DFT results

Crystal; Space group; Method; Remark; Result
SnBi2Cs2S6; C2/m, #12; r2SCAN+rVV10; -; "Sn 5s-band center vs. VBM (occupied states) -7.88 eV; Sn 5p PDOS per atom integrated over occupied states 2.0; S 3p PDOS per atom integrated over occupied states 4.8; S 3p-band center vs. VBM (occupied states) -2.05 eV"
Cu2PaF8; I-42m; r2SCAN; -; DOS(EF) (with SOC) 0.98 per eV per atom
BiRh8La3; R3m, #160; r2SCAN; -; "La 5d projected DOS at the Fermi level (states/eV per La atom) 0.23; La 4f projected DOS at the Fermi level (states/eV per La atom) 0.056; Rh 4d projected DOS at the Fermi level (states/eV per Rh atom) 0.60; Bi 6s projected DOS at the Fermi level (states/eV per Bi atom) 0.025; Bi 6p projected DOS at the Fermi level (states/eV per Bi atom) 0.30"
SrTm2O4; Pnma; r2SCAN; -; "nearest-neighbour Tm–O distance 2.18 Å; nearest-neighbour Sr–O distance 2.58 Å"
C17H12O3S; P21; r2SCAN+rVV10 shifted to the HSE06 gap; -; "principal index of refraction at λ = 589 nm with vibration direction 26° from c 1.42; RI at 589 nm (along b) 1.89; RI at 589 nm (vibration direction 15° from a) 1.94"
Pt6Rh2Co; Fmmm, #69; r2SCAN; -; "Co 3d projected DOS at the Fermi level (states/eV per Co atom) 0.63; Rh 4d projected DOS at the Fermi level (states/eV per Rh atom) 1.40; Pt 5d projected DOS at the Fermi level (states/eV per Pt atom) 0.78"
ScTbGe2O7; C2, #5; r2SCAN; -; "hole mass along an axis tilted 7° from [10−1] 1.2 m_0; hole mass along an axis tilted 12° from [101] 5.2 m_0; effective hole mass parallel to b 7.4 m_0"
AgPtPdSc; Pmmm, #47; r2SCAN; -; "small-sphere absorption in water over the 400–700 nm range 10 μm²/μm³; small-sphere absorption in water over the 700–1350 nm range 2.5 μm²/μm³"
Al2GaCuIr2Ti3; Amm2, #38; r2SCAN; -; total spin magnetization with SOC 0.12 μB per formula unit
CaSHI; P63mc, #186; r2SCAN+rVV10; -; "hole effective mass in the ab plane 1.2 m_0; hole eff. mass (c direction) 2.7 m_0"
Ga2Mo; Cmcm, #63; r2SCAN; -; "CIELAB lightness L* 72; a* coordinate in CIELAB color space 1; CIELAB yellow-blue coordinate b* -4; chroma (C*ab) 4"
GaPdMgY; F-43m, #216; r2SCAN; -; "small-sphere absorption in water over the 400–700 nm range 22 μm²/μm³; small-sphere absorption in water over the 700–1350 nm range 5.8 μm²/μm³"
VN2F4; P2/m, #10; r2SCAN+U+rVV10; -; effective hole mass parallel to b 2.9 m_0
Ga3Ca4Si; Pmm2, #25; r2SCAN; metallic, and in good metals electrons carry most of the heat; "B/G ratio 1.52; longitudinal sound velocity 5.07 km s⁻¹; vt 3.00 km s⁻¹; mean acoustic wave velocity 3.33 km s⁻¹; θ_Debye 336 K; minimal lattice thermal conductivity (k_min) 0.71 W/m-K"
IrRhLa4Te2; P2/m, #10; r2SCAN+rVV10; -; "second-order elastic constant C44 32.0 GPa; second-order elastic constant C55 31.4 GPa; second-order elastic constant C66 30.1 GPa; second-order elastic constant C15 -10.6 GPa; second-order elastic constant C25 9.7 GPa; second-order elastic constant C35 -0.1 GPa"
lisitsynite (KSi2BO6); -; HSE06; -; "calculated direct gap Eg^dir 7.38 eV; calculated band gap with SOC 7.34 eV"